First-principles data

hexagonal MnOs3 (P63/mmc) / r2SCAN meta-GGA / largest atomic moment 2.61 μB / magnetisation 0.24 T / size of the spin polarisation at Fermi level 41 % / lead of parallel spins over the best other order 28 meV per magnetic atom
monoclinic Al5TaN6 (C2/m) / r2SCAN meta-GGA / largest atomic moment 0.64 μB / magnetisation 0.00 T / size of the spin polarisation at Fermi level 0.00 % / lead of parallel spins over the best other order -78 meV per magnetic atom
trigonal K3FeAs2O6 (P-3m1) / r²SCAN+U / largest atomic moment 4.04 μB / magnetisation 0.00 T / lead of parallel spins over the best other order -3 meV per magnetic atom
Gd3CuO6 (P-1) / r²SCAN+U+rVV10 / largest atomic moment 6.85 μB / magnetisation 0.00 T